DFT results

crystal & symmetry & theory & remark & formation energy per atom [eV per atom] \\
\hline
Co$_2$Fe$_2$Ni$_5$ & C2/m & MACE-MPA-0 (machine-learned potential) & - & -0.03 \\
Mo3MnAl2C2 & P3m1 & DFT-r2SCAN & - & -0.21 \\
NaLiGeTeO6 & R3 & DFT-r2SCAN & - & -1.77 \\
Hf3S2Se2Te2 & P3m1 & r²SCAN+D3(BJ) & - & -1.46 \\
Ba$_4$Bi$_2$Se & I4/mmm & MACE-MPA-0+D3(BJ) (machine-learned potential) & - & -1.08 \\
CoF$_6$Mn & R$\bar{3}$ & DFT-HSE06 & not the ground state & -2.50 \\
AlBa$_2$Ni & R3m & DFT-r2SCAN & - & -0.12 \\
C$_3$NbTa$_5$ & P31m & DFT-r2SCAN & - & -0.71 \\